Simulation summary

| Crystal | Symmetry | Method | Formation energy [eV/atom] |
|---|---|---|---|
| hexagonal hafnium zirconium niobium nitride (Hf2ZrNbN4) | P-6m2, #187 | PET-MAD-S 1.6 (machine-learned potential) | -1.80 |
| tetragonal strontium gallium oxide (Sr3Ga2O6) | I4/mmm, #139 | GGA-PBEsol | -2.51 |